Calculated properties

W(110) (bare) against a-Si3N4 terminated by NH2 at 4.3 per nm² and NH at 4.3 per nm², initial uptake of bis(tert-butylimido)bis(dimethylamido)molybdenum after the inhibitor acetylacetone (enol) (100 Pa; a layer with a one-molecule gap in each cell wherever it stays), precursor at 10 Pa by transition-state theory on optB88-vdW//r²SCAN+rVV10 (no better than guessing on published processes) (remark: r2SCAN+rVV10 missed its lab check on sticking probabilities; first steps on ideal surfaces, not a film's selectivity; one patch of a glass that a learned potential made; the limits are for a further step that takes 1 s or no time; the slab has a lower form; this approach missed its lab check on selectivity; uptake on W(110) may be too low) → lower estimate of log10 of the relative uptake rate, W(110) vs. Si3N4, at T = 150 °C 17.7, lower estimate of log10 of the relative uptake rate, W(110) vs. Si3N4, at T = 250 °C 11.6, lower estimate of log10 of the relative uptake rate, W(110) vs. Si3N4, at T = 350 °C 7.4, upper limit of the log10 uptake-rate ratio W(110)/Si3N4 at 150 °C 22.3, upper limit of the log10 uptake-rate ratio W(110)/Si3N4 at 250 °C 17.7, upper limit of the log10 uptake-rate ratio W(110)/Si3N4 at 350 °C 14.7